First-principles data

Ca$_{4}$Co$_{3}$Ir$_{3}$Pb$_{2}$ (R$\bar{3}$m), 2 + 2 superlattice
functional: DFT-PBEsol
electronic density of states near the Fermi level (within about 0.4 eV): 1.003 states/eV per atom
spin polarisation near the Fermi level: -30.11 %
highest spin moment of any atom: 1.235 μB

SbAs$_{5}$ (Cm)
functional: DFT-PBEsol
electronic density of states near the Fermi level (within about 0.4 eV): 0.166 states/eV per atom

FePd$_{2}$Cu (P4/mmm)
functional: WC
electronic density of states near the Fermi level (within about 0.4 eV): 0.717 states/eV per atom
spin polarisation near the Fermi level: -42.67 %
highest spin moment of any atom: 2.899 μB
MAE per atom (> 0 for easy axis): 0.024 meV per atom
K$_{u}$: 0.288 MJ/m³
orbital magnetic moment μ$_{L}$ of the most magnetic species: 0.081 μB

Cu$_{2}$Al$_{3}$ (P$\bar{3}$m1)
functional: OFR2
electronic density of states near the Fermi level (within about 0.4 eV): 0.251 states/eV per atom

Pt$_{2}$InGaSi$_{2}$ (P2$_{1}$/m), 2 + 2 superlattice
functional: DFT (LDA)
electronic density of states near the Fermi level (within about 0.4 eV): 0.321 states/eV per atom

TiCo$_{2}$AsP (P3m1), 1 + 1 superlattice
functional: SCAN
remark: doubtful: the average over energy may be far from the value at the Fermi level itself, and can even change the other way
electronic density of states near the Fermi level (within about 0.4 eV): 0.733 states/eV per atom

Al6BiSbTe4 (P4/mmm), 1 + 1 superlattice
functional: BLYP
electronic density of states near the Fermi level (within about 0.4 eV): 0.356 states/eV per atom

Cu$_{3}$Ag$_{3}$Sn$_{2}$ (Pmm2), 1 + 1 superlattice
functional: DFT (LDA)
electronic density of states near the Fermi level (within about 0.4 eV): 0.267 states/eV per atom

Hf$_{2}$Zr$_{2}$MnFe$_{3}$ (P4mm), 2 + 2 superlattice
functional: BEEF-vdW
remark: doubtful: the average over energy may be far from the value at the Fermi level itself, and can even change the other way
electronic density of states near the Fermi level (within about 0.4 eV): 0.685 states/eV per atom

TiNb (P$\bar{3}$m1), 2 + 2 superlattice
functional: DFT (LDA)
electronic density of states near the Fermi level (within about 0.4 eV): 1.426 states/eV per atom

HfTiCSi (Pm)
functional: DFT-PBEsol
electronic density of states near the Fermi level (within about 0.4 eV): 0.414 states/eV per atom

La$_{2}$Ce$_{2}$Au$_{3}$Ga (Pmm2), 1 + 1 superlattice
functional: DFT-PBEsol
remark: doubtful
electronic density of states near the Fermi level (within about 0.4 eV): 2.574 states/eV per atom
spin polarisation near the Fermi level: 47.87 %